1. (101) surface of α-cristobalite SiO<sub>2</sub> with 4.9 Q³ silanols/nm², band of the O-H stretch of hydrogen-bonded OH bonded to Si (the highest in wavenumber of 4 such; one mode per cell) at the reacting site before the step Si-O-H* + HfCl4 → Si-O-HfCl3* + HCl (earlier: SiCl4 binds at O-H and loses Cl as HCl, then H2O replaces the grafted group's Cl with OH, releasing HCl (three times)), simulation cell of 1.6 nm²: rev-vdW-DF2 (remark: such values missed their lab check in r2SCAN+rVV10) ω<sub>harm</sub> 3505 cm⁻¹
2. Mo(110) (clean), band of the symmetric N-H stretch of NH2 bonded to two Mo (one mode per cell) at the reacting site before the step NH2* → NH* + H* (earlier: NH2 is adsorbed alone), simulation cell of 1.1 nm²: PBEsol (remark: such values missed their lab check in r2SCAN+rVV10) ω<sub>harm</sub> 3323 cm⁻¹
3. GaN, Mn–P defect pair (Mn<sub>Ga</sub>–P<sub>N</sub>), charge +1, Cs but nearly C3v symmetry, local vibrational mode: the highest of 3, mainly a stretch of Mn-P, in a phonon gap: RPBE at r2SCAN's lattice (remark: its lab check passed, but had no case like this) harmonic vibrational wavenumber 458 cm⁻¹
4. cubic Y2O3 (space group Ia-3), Si on Y's site next to interstitial O, charge -1, C1 symmetry, further mode above the host's phonon bands: the only one, largest on an O with 3 Y as neighbours: r²SCAN harmonic vibrational wavenumber 645 cm⁻¹
5. a-HfO<sub>2</sub> with 6.7 surface OH sites per nm², band of the bend of OH bonded to two Hf (the highest in wavenumber of 4 such; one mode per cell) at the reacting site after the step O-H* + MoO2Cl2 → O-MoO2Cl* + HCl, simulation cell of 1.2 nm²: rev-vdW-DF2 (remark: such values missed their lab check in r2SCAN+rVV10; one small patch, and a learned potential made the glass; the product may have lower forms) ω<sub>harm</sub> 900 cm⁻¹
6. Ge(100)-2×1 saturated with one SH and one H per dimer (SH groups aligned on one side of the row), band of the Ge-S stretch of SH bonded to Ge (mixed with the Ge-S stretch of S bonded to Ge and Si; 2 modes per cell) at the reacting site after the step S-H* + SiMe3(NMe2) → S-SiMe3* + HNMe2, simulation cell of 1.3 nm²: PBEsol (remark: the product may have lower forms) intensity-weighted centroid of the harmonic frequencies 365 cm⁻¹
7. bare silicon (001) surface with a 2×1 reconstruction, band of the wag of GeH2 bonded to two Ge (one mode per cell) at the reacting site after the step Ge2H6(g) → Ge2H5* + H* (at the two atoms of one dimer (bare Si and bare Ge)), simulation cell of 2.4 nm²: PBEsol (remark: the product may have lower forms) ω<sub>harm</sub> 545 cm⁻¹
8. Ru(0001) with 0.25 ML of O in hcp hollows, (2×2), band of the Ru-O stretch of O bonded to Ru and W (one mode per cell) at the reacting site after the step WF6 → WF5* + F*, simulation cell of 1.0 nm²: rev-vdW-DF2 (remark: such values missed their lab check in r2SCAN+rVV10; the product may have lower forms) ω<sub>harm</sub> 384 cm⁻¹
9. hydroxylated alpha-Al<sub>2</sub>O<sub>3</sub> (0001) carrying 15.3 × 10¹⁴ bridging OH/cm², band of the antisymmetric Al-O stretch of OH bonded to two Al (one mode per cell) at the reacting site after the step Ru(chd)(CO)3 → Ru(chd)(CO)2* + CO (chd = 1,3-cyclohexadiene), simulation cell of 1.4 nm²: rev-vdW-DF2 (remark: such values missed their lab check in r2SCAN+rVV10; the product may have lower forms; less sure, as it couples to atoms that were held) ω<sub>harm</sub> 572 cm⁻¹
10. β-Si3N4(0001) with 6.0 NH2 and 6.0 NH per nm², band of the twist of NH2 bonded to Hf and Si (mixed with the rock of NH2 bonded to Hf and Si; the lower in wavenumber of 2 such; one mode per cell) at the reacting site before the step N-HfCl(NH2)2* + NH3 → N-Hf(NH2)3* + HCl (earlier: HfCl4 binds at N-H and loses Cl as HCl, then NH3 replaces the grafted group's Cl with NH2, releasing HCl (twice)), 1.5 nm² cell: PBEsol (remark: such values missed their lab check in r2SCAN+rVV10) ω<sub>harm</sub> 920 cm⁻¹
11. a-InGaZnO<sub>4</sub> with 6.9 surface OH sites per nm², band of the skeletal bend at C bonded to three C and N (mixed with the rock of CH3 bonded to C; the 2nd highest in wavenumber of 3 such; one mode per cell) at the reacting site before the step O-H* + O-SiH2(NHtBu)* → (O)2SiH2* + tBuNH2 (earlier: SiH2(NHtBu)2 binds at O-H and loses NHtBu as tBuNH2), simulation cell of 1.2 nm²: r2SCAN+rVV10 (remark: such values missed their lab check in r2SCAN+rVV10; one small patch, and a learned potential made the glass) ω<sub>harm</sub> 402 cm⁻¹, harmonic frequency ω of the deuterated analog (D for H) 341 cm⁻¹